Simulation summary

formula & symmetry & system & functional & minimum H-Ru distance [Å] \\
\hline
hexagonal Ru & P6₃/mmc, hexagonal & Cu_Ru-H_i pair, 96-site supercell, 4.27 Å apart, sharing 1 host neighbour, H beside 6 Ru & DFT (r2SCAN) & 1.92 \\